DFT results

PBEsol run on copper, pressure: 4 GPa finished: electron-phonon coupling parameter = 0.112, electronic mean free path ℓ at 300 K = 42.48 nm; vs measured: Cu (Fm-3m) at ambient pressure: electron–phonon coupling constant 0.13 (average over Fermi surface)